Computed values

Crystal  Symmetry  System  Method  Remark  Result
monazite-type CaSO4  P21/c  holes  r²SCAN with spin–orbit coupling  The holes are so heavy that they may hop rather than move in bands, which the calculation assumes  Seebeck coefficient α for a doping density of 1e+18/cm³ at 900 K 839 μV/K; Seebeck coefficient α for a doping density of 1e+19/cm³ at 900 K 640 μV/K; Seebeck coefficient α for a doping density of 1e+20/cm³ at 900 K 442 μV/K; Seebeck coefficient α for a doping density of 1e+21/cm³ at 900 K 243 μV/K
ClFYb  P4/nmm  temp. 600 K  r2SCAN  -  frequency below which phonons contribute 50% of κL 49 cm^-1; frequency below which phonons contribute 90% of κL 266 cm^-1